Relaxed structures from a DFT study of Ir(CO)2 adsorbed on Ir(100)

They can include metastable forms and reference structures, such as a clean host or a free molecule. Learned potentials proposed many of the starting structures, and made any amorphous part.

A slab (C2Ir81O2), relaxed in rev-vdW-DF2 with the first 48 atoms held:
85
Lattice="10.9144 0 0 0 10.9144 0 0 0 25" pbc="T T F"
Ir 0 0 6
Ir 2.729 0 6
Ir 5.457 0 6
Ir 8.186 0 6
Ir 0 2.729 6
Ir 2.729 2.729 6
Ir 5.457 2.729 6
Ir 8.186 2.729 6
Ir 0 5.457 6
Ir 2.729 5.457 6
Ir 5.457 5.457 6
Ir 8.186 5.457 6
Ir 0 8.186 6
Ir 2.729 8.186 6
Ir 5.457 8.186 6
Ir 8.186 8.186 6
Ir 1.364 1.364 7.929
Ir 4.093 1.364 7.929
Ir 6.822 1.364 7.929
Ir 9.55 1.364 7.929
Ir 1.364 4.093 7.929
Ir 4.093 4.093 7.929
Ir 6.822 4.093 7.929
Ir 9.55 4.093 7.929
Ir 1.364 6.822 7.929
Ir 4.093 6.822 7.929
Ir 6.822 6.822 7.929
Ir 9.55 6.822 7.929
Ir 1.364 9.55 7.929
Ir 4.093 9.55 7.929
Ir 6.822 9.55 7.929
Ir 9.55 9.55 7.929
Ir 0 0 9.859
Ir 2.729 0 9.859
Ir 5.457 0 9.859
Ir 8.186 0 9.859
Ir 0 2.729 9.859
Ir 2.729 2.729 9.859
Ir 5.457 2.729 9.859
Ir 8.186 2.729 9.859
Ir 0 5.457 9.859
Ir 2.729 5.457 9.859
Ir 5.457 5.457 9.859
Ir 8.186 5.457 9.859
Ir 0 8.186 9.859
Ir 2.729 8.186 9.859
Ir 5.457 8.186 9.859
Ir 8.186 8.186 9.859
Ir 1.37 1.358 11.823
Ir 4.098 1.359 11.831
Ir 6.836 1.379 11.798
Ir 9.557 1.366 11.816
Ir 1.363 4.087 11.816
Ir 4.093 4.093 11.821
Ir 6.823 4.099 11.816
Ir 9.55 4.093 11.815
Ir 1.349 6.807 11.798
Ir 4.088 6.827 11.831
Ir 6.816 6.827 11.823
Ir 9.544 6.82 11.816
Ir 1.37 9.546 11.831
Ir 4.093 9.55 11.824
Ir 6.816 9.555 11.831
Ir 9.55 9.55 11.821
Ir 8.189 0.011 13.634
Ir 10.909 0 13.639
Ir -0.001 2.729 13.64
Ir 2.729 2.734 13.639
Ir 5.468 2.732 13.634
Ir 8.187 2.73 13.637
Ir 2.718 5.454 13.634
Ir 5.457 5.452 13.639
Ir 8.186 5.457 13.64
Ir 10.913 5.456 13.637
Ir 8.191 8.186 13.639
Ir 10.911 8.175 13.634
Ir 2.715 0.014 13.683
Ir 5.477 0.02 13.68
Ir 2.709 8.167 13.68
Ir 5.471 8.172 13.683
Ir 4.094 9.551 15.496
C 3.06 8.523 16.691
C 5.129 10.587 16.683
O 5.75 0.292 17.434
O 2.44 7.908 17.445

A slab (C2Ir81O2), relaxed in rev-vdW-DF2 with the first 48 atoms held:
85
Lattice="10.9144 0 0 0 10.9144 0 0 0 25" pbc="T T F"
Ir 0 0 6
Ir 2.729 0 6
Ir 5.457 0 6
Ir 8.186 0 6
Ir 0 2.729 6
Ir 2.729 2.729 6
Ir 5.457 2.729 6
Ir 8.186 2.729 6
Ir 0 5.457 6
Ir 2.729 5.457 6
Ir 5.457 5.457 6
Ir 8.186 5.457 6
Ir 0 8.186 6
Ir 2.729 8.186 6
Ir 5.457 8.186 6
Ir 8.186 8.186 6
Ir 1.364 1.364 7.929
Ir 4.093 1.364 7.929
Ir 6.822 1.364 7.929
Ir 9.55 1.364 7.929
Ir 1.364 4.093 7.929
Ir 4.093 4.093 7.929
Ir 6.822 4.093 7.929
Ir 9.55 4.093 7.929
Ir 1.364 6.822 7.929
Ir 4.093 6.822 7.929
Ir 6.822 6.822 7.929
Ir 9.55 6.822 7.929
Ir 1.364 9.55 7.929
Ir 4.093 9.55 7.929
Ir 6.822 9.55 7.929
Ir 9.55 9.55 7.929
Ir 0 0 9.859
Ir 2.729 0 9.859
Ir 5.457 0 9.859
Ir 8.186 0 9.859
Ir 0 2.729 9.859
Ir 2.729 2.729 9.859
Ir 5.457 2.729 9.859
Ir 8.186 2.729 9.859
Ir 0 5.457 9.859
Ir 2.729 5.457 9.859
Ir 5.457 5.457 9.859
Ir 8.186 5.457 9.859
Ir 0 8.186 9.859
Ir 2.729 8.186 9.859
Ir 5.457 8.186 9.859
Ir 8.186 8.186 9.859
Ir 1.371 1.366 11.816
Ir 4.1 1.358 11.824
Ir 6.826 1.358 11.831
Ir 9.565 1.379 11.798
Ir 1.364 4.093 11.815
Ir 4.091 4.087 11.816
Ir 6.822 4.093 11.821
Ir 9.552 4.099 11.816
Ir 1.358 6.82 11.816
Ir 4.078 6.806 11.798
Ir 6.817 6.827 11.831
Ir 9.545 6.827 11.823
Ir 1.364 9.55 11.821
Ir 4.099 9.546 11.831
Ir 6.821 9.55 11.824
Ir 9.544 9.555 11.831
Ir 0.004 0.011 13.635
Ir 2.723 0 13.639
Ir 0.002 2.73 13.637
Ir 2.728 2.729 13.64
Ir 5.458 2.734 13.639
Ir 8.196 2.731 13.635
Ir 0.001 5.457 13.64
Ir 2.727 5.456 13.637
Ir 5.446 5.454 13.635
Ir 8.185 5.453 13.639
Ir 0.005 8.186 13.639
Ir 2.726 8.175 13.635
Ir 5.442 0.016 13.684
Ir 8.206 0.018 13.68
Ir 5.439 8.165 13.68
Ir 8.197 8.174 13.683
Ir 6.816 9.556 15.498
C 5.73 8.578 16.687
C 7.795 10.641 16.688
O 8.373 0.384 17.44
O 5.071 8 17.439

A slab (C2Ir81O2), relaxed in rev-vdW-DF2 with the first 48 atoms held:
85
Lattice="10.9144 0 0 0 10.9144 0 0 0 25" pbc="T T F"
Ir 0 0 6
Ir 2.729 0 6
Ir 5.457 0 6
Ir 8.186 0 6
Ir 0 2.729 6
Ir 2.729 2.729 6
Ir 5.457 2.729 6
Ir 8.186 2.729 6
Ir 0 5.457 6
Ir 2.729 5.457 6
Ir 5.457 5.457 6
Ir 8.186 5.457 6
Ir 0 8.186 6
Ir 2.729 8.186 6
Ir 5.457 8.186 6
Ir 8.186 8.186 6
Ir 1.364 1.364 7.929
Ir 4.093 1.364 7.929
Ir 6.822 1.364 7.929
Ir 9.55 1.364 7.929
Ir 1.364 4.093 7.929
Ir 4.093 4.093 7.929
Ir 6.822 4.093 7.929
Ir 9.55 4.093 7.929
Ir 1.364 6.822 7.929
Ir 4.093 6.822 7.929
Ir 6.822 6.822 7.929
Ir 9.55 6.822 7.929
Ir 1.364 9.55 7.929
Ir 4.093 9.55 7.929
Ir 6.822 9.55 7.929
Ir 9.55 9.55 7.929
Ir 0 0 9.859
Ir 2.729 0 9.859
Ir 5.457 0 9.859
Ir 8.186 0 9.859
Ir 0 2.729 9.859
Ir 2.729 2.729 9.859
Ir 5.457 2.729 9.859
Ir 8.186 2.729 9.859
Ir 0 5.457 9.859
Ir 2.729 5.457 9.859
Ir 5.457 5.457 9.859
Ir 8.186 5.457 9.859
Ir 0 8.186 9.859
Ir 2.729 8.186 9.859
Ir 5.457 8.186 9.859
Ir 8.186 8.186 9.859
Ir 1.367 1.362 11.836
Ir 4.086 1.364 11.842
Ir 6.819 1.364 11.815
Ir 9.553 1.369 11.821
Ir 1.36 4.09 11.821
Ir 4.085 4.082 11.828
Ir 6.813 4.095 11.81
Ir 9.534 4.109 11.796
Ir 1.365 6.824 11.815
Ir 4.096 6.814 11.81
Ir 6.822 6.821 11.811
Ir 9.548 6.83 11.81
Ir 4.098 9.545 11.808
Ir 6.829 9.547 11.81
Ir 1.365 9.557 11.842
Ir 9.561 9.558 11.828
Ir 8.186 0.003 13.635
Ir 5.467 2.732 13.642
Ir 8.175 2.74 13.632
Ir 2.726 5.457 13.635
Ir 5.459 5.458 13.638
Ir 8.183 5.46 13.634
Ir 10.903 5.468 13.632
Ir 2.74 8.154 13.633
Ir 5.466 8.177 13.635
Ir 8.184 8.184 13.638
Ir 10.911 8.176 13.642
Ir 5.489 10.903 13.633
Ir 10.885 0.007 13.692
Ir 2.722 2.759 13.692
Ir 10.872 2.771 13.656
Ir 2.813 10.83 13.774
Ir 1.372 1.359 15.451
C 2.77 10.871 15.841
O 3.318 10.322 16.724
C 0.584 2.161 16.939
O 0.088 2.667 17.854

A slab (C2Ir81O2), relaxed in rev-vdW-DF2 with the first 48 atoms held:
85
Lattice="10.9144 0 0 0 10.9144 0 0 0 25" pbc="T T F"
Ir 0 0 6
Ir 2.729 0 6
Ir 5.457 0 6
Ir 8.186 0 6
Ir 0 2.729 6
Ir 2.729 2.729 6
Ir 5.457 2.729 6
Ir 8.186 2.729 6
Ir 0 5.457 6
Ir 2.729 5.457 6
Ir 5.457 5.457 6
Ir 8.186 5.457 6
Ir 0 8.186 6
Ir 2.729 8.186 6
Ir 5.457 8.186 6
Ir 8.186 8.186 6
Ir 1.364 1.364 7.929
Ir 4.093 1.364 7.929
Ir 6.822 1.364 7.929
Ir 9.55 1.364 7.929
Ir 1.364 4.093 7.929
Ir 4.093 4.093 7.929
Ir 6.822 4.093 7.929
Ir 9.55 4.093 7.929
Ir 1.364 6.822 7.929
Ir 4.093 6.822 7.929
Ir 6.822 6.822 7.929
Ir 9.55 6.822 7.929
Ir 1.364 9.55 7.929
Ir 4.093 9.55 7.929
Ir 6.822 9.55 7.929
Ir 9.55 9.55 7.929
Ir 0 0 9.859
Ir 2.729 0 9.859
Ir 5.457 0 9.859
Ir 8.186 0 9.859
Ir 0 2.729 9.859
Ir 2.729 2.729 9.859
Ir 5.457 2.729 9.859
Ir 8.186 2.729 9.859
Ir 0 5.457 9.859
Ir 2.729 5.457 9.859
Ir 5.457 5.457 9.859
Ir 8.186 5.457 9.859
Ir 0 8.186 9.859
Ir 2.729 8.186 9.859
Ir 5.457 8.186 9.859
Ir 8.186 8.186 9.859
Ir 1.37 1.359 11.823
Ir 4.098 1.358 11.831
Ir 6.837 1.379 11.798
Ir 9.556 1.366 11.816
Ir 1.363 4.087 11.816
Ir 4.093 4.093 11.821
Ir 6.823 4.099 11.816
Ir 9.55 4.093 11.815
Ir 1.35 6.807 11.798
Ir 4.089 6.827 11.831
Ir 6.815 6.828 11.824
Ir 9.544 6.82 11.816
Ir 1.37 9.545 11.831
Ir 4.093 9.55 11.824
Ir 6.816 9.555 11.831
Ir 9.55 9.55 11.821
Ir 8.189 0.011 13.635
Ir 10.91 0 13.639
Ir -0.001 2.729 13.64
Ir 2.729 2.733 13.639
Ir 5.468 2.732 13.635
Ir 8.187 2.73 13.637
Ir 2.718 5.454 13.635
Ir 5.457 5.452 13.639
Ir 8.186 5.457 13.64
Ir 10.913 5.456 13.637
Ir 8.191 8.186 13.639
Ir 10.911 8.175 13.635
Ir 2.716 0.012 13.683
Ir 5.476 0.019 13.68
Ir 2.709 8.167 13.68
Ir 5.472 8.171 13.683
Ir 4.096 9.546 15.498
C 3.094 8.481 16.686
C 5.152 10.552 16.691
O 5.789 0.235 17.445
O 2.499 7.838 17.438

A slab (C2Ir81O2), relaxed in rev-vdW-DF2 with the first 48 atoms held:
85
Lattice="10.9144 0 0 0 10.9144 0 0 0 25" pbc="T T F"
Ir 0 0 6
Ir 2.729 0 6
Ir 5.457 0 6
Ir 8.186 0 6
Ir 0 2.729 6
Ir 2.729 2.729 6
Ir 5.457 2.729 6
Ir 8.186 2.729 6
Ir 0 5.457 6
Ir 2.729 5.457 6
Ir 5.457 5.457 6
Ir 8.186 5.457 6
Ir 0 8.186 6
Ir 2.729 8.186 6
Ir 5.457 8.186 6
Ir 8.186 8.186 6
Ir 1.364 1.364 7.929
Ir 4.093 1.364 7.929
Ir 6.822 1.364 7.929
Ir 9.55 1.364 7.929
Ir 1.364 4.093 7.929
Ir 4.093 4.093 7.929
Ir 6.822 4.093 7.929
Ir 9.55 4.093 7.929
Ir 1.364 6.822 7.929
Ir 4.093 6.822 7.929
Ir 6.822 6.822 7.929
Ir 9.55 6.822 7.929
Ir 1.364 9.55 7.929
Ir 4.093 9.55 7.929
Ir 6.822 9.55 7.929
Ir 9.55 9.55 7.929
Ir 0 0 9.859
Ir 2.729 0 9.859
Ir 5.457 0 9.859
Ir 8.186 0 9.859
Ir 0 2.729 9.859
Ir 2.729 2.729 9.859
Ir 5.457 2.729 9.859
Ir 8.186 2.729 9.859
Ir 0 5.457 9.859
Ir 2.729 5.457 9.859
Ir 5.457 5.457 9.859
Ir 8.186 5.457 9.859
Ir 0 8.186 9.859
Ir 2.729 8.186 9.859
Ir 5.457 8.186 9.859
Ir 8.186 8.186 9.859
Ir 1.372 1.362 11.807
Ir 4.107 1.379 11.83
Ir 6.821 1.366 11.829
Ir 9.551 1.363 11.811
Ir 1.364 4.093 11.81
Ir 4.094 4.093 11.829
Ir 6.822 4.093 11.848
Ir 9.549 4.093 11.829
Ir 1.357 6.824 11.807
Ir 4.091 6.823 11.811
Ir 6.822 6.82 11.829
Ir 9.536 6.807 11.83
Ir 9.553 9.543 11.807
Ir 1.364 9.55 11.807
Ir 4.09 9.558 11.806
Ir 6.822 9.55 11.81
Ir 0.038 2.719 13.63
Ir 2.727 2.727 13.637
Ir 0.002 5.46 13.637
Ir 2.691 5.467 13.63
Ir 0.001 8.187 13.638
Ir 2.718 8.197 13.633
Ir 5.447 8.224 13.63
Ir 8.188 8.188 13.637
Ir 0.011 10.903 13.633
Ir 2.727 10.913 13.638
Ir 5.455 10.912 13.637
Ir 8.195 10.876 13.63
Ir 5.449 2.721 13.691
Ir 8.194 5.465 13.691
Ir 8.283 2.63 13.762
Ir 5.359 5.555 13.762
Ir 6.821 4.095 15.455
C 8.224 2.671 15.789
C 5.416 5.512 15.794
O 8.703 2.175 16.745
O 4.927 6.01 16.744
